We ran SevenNet-0 (machine-learned potential) on InGaScAlO₆ (Cm) and found that its bulk modulus is 139 GPa.
We ran SCAN on ordered Al₀.₅In₀.₅GaS₃ (R3) (remark: doubtful: it includes the strain energy of another functional's geometry) and found that its energy of mixing from InGaS3 and AlGaS3 in the R3c structure is 1.878 meV/atom.
When the (110) surface of chalcopyrite MgSnAs2 (I-42d) (10.8 Å film) is calculated with LDA (remark: doubtful: it includes the strain energy of another functional's geometry), the surface energy is 0.72 J/m².
When the (112̄0) face of Ga₂CO (R3m) (8.2 Å thick film) is calculated with MACE-MPA-0 (machine-learned potential), the surface energy is 0.81 J/m².
We ran HSEsol on the (11-20) surface of LiCrPBr (P3m1) (7.0 Å film) and found that its electron affinity is 4.39 eV.
We ran optB88-vdW on a neutral Pt vacancy in orthorhombic PtSi (Si-rich case, periodic cell with 32 atoms) (remark: doubtful: it includes the strain energy of another functional's geometry) and found that its formation energy is -0.01 eV.
When the (11-20) surface of NiHgAl4 (R-3m) (8.3 Å film) is calculated with LDA (remark: doubtful: it includes the strain energy of another functional's geometry), the surface energy is 1.53 J/m².
When a neutral Cs vacancy in hexagonal perovskite CsMgCl₃ (periodic cell with 30 atoms) is calculated with vdW-DF2 (remark: doubtful: the moment doesn't fit the electron count, so bands are partly filled on this k-mesh), the net spin moment of the cell is 0.750 μB and the largest spin moment on one atom is 0.054 μB.
When the (010) face of CuBiTeSe (Pmc2₁) (4.4 Å thick film) is calculated with PET-OMAD-S (machine-learned potential), the surface energy is 0.21 J/m².
When β-InGaO₃ is calculated with PBE+D3(BJ), the calculated band gap is 1.60 eV. Experiment gives InGaO3 (C2/m) a band gap of 3.3 eV (β-Ga2O3 type, approximate).
We ran PBE on the (112̄0) face of ordered InAs₀.₅Sb₀.₅ (P3m1) (9.1 Å thick film) and found that its ionization potential is 4.89 eV.
We ran PBE on In substituting for Al in AgCuNiAl (F-43m) (1 in 8) and found that its density of states within about 0.4 eV of the Fermi level is 0.414 states/eV per atom.
We ran PBE on a neutral Li vacancy in LiIrAl2 (Fm-3m) (32-atom cell) and found that its density of states within about 0.4 eV of the Fermi level is 0.391 states/eV per atom.
When the (112̄0) face of ordered InP₀.₂As₀.₈ (R3m) (8.6 Å thick film) is calculated with rev-vdW-DF2, the ionization potential is 5.07 eV.
We ran r²SCAN on ordered Mg₀.₂₅Cd₀.₂₅Zn₀.₅Te (Pmm2) and found that its lattice constant a is 4.445 Å, its lattice constant b is 8.889 Å, its lattice constant c is 6.364 Å, its density is 5.137 g/cm³, its mean distance to the nearest neighbour is 2.700 Å and its mean distance from Zn to its 4 nearest neighbours is 2.670 Å.
We ran LDA on the (010) surface of In2Al2PAs3 (Cm) (10.3 Å film) and found that its ionization potential is 5.26 eV.